Within DFT (r2SCAN), Pb₂Cd(BO₃)₂ (C2/m, #12) is found to have an average volume per atom of 13 Å³ per atom.
C₂₀H₁₂CuN₂O₄ (C2/c, #15) was studied in r2SCAN+rVV10, where its average volume per atom equals 10 Å³ per atom.
Within DFT (r2SCAN), MgIr₄Zn₂Ga (P4/mmm, #123) is found to have an average volume per atom of 14 Å³ per atom.
RbKNpBr₆ (P3̄1c, #163) was studied in r2SCAN+U, where its average volume per atom equals 42 Å³ per atom.